## monoclinic zirconium oxide in P21/c, V_{O}–Ti_{Zr} pair, charge +1, spin 1/2, on the O site with 3 Zr at a mean 2.09 Å, about C1 symmetry, nucleus: O with 2 Zr at 2.00 to 2.12 Å and 1 Ti at 2.11 Å, 2.11 Å from the atom with the most spin
PBEsol on HSE06 geometries results
¹⁷O A_iso: 3.92 MHz
A_dip(¹⁷O) (A∥ = A_iso + 2A_dip): -2.17 MHz
Voronoi atomic spin population ρ: 0.025 electrons

## borophosphosilicate glass (Si28B6P4O75, B:P:Si = 3:2:14), reaction Si-O + HBr → Si-Br + H-O of one molecule with one Si-O bond, breaking one 1.62 Å bond, chosen for its low saddle-point energy, between an attacked Si with 4 O ligands and a leaving O linking 2 Si at an angle of 137°
r2SCAN+rVV10 results
remark: barely checked against measurements; the glass is a bond-switching model; probably about 0.2 eV too low, to judge by coupled cluster on molecules
TS energy (relative to the isolated molecule and bare glass): 0.88 eV
E_act with respect to the molecule's most favorable state next to the bond: 1.28 eV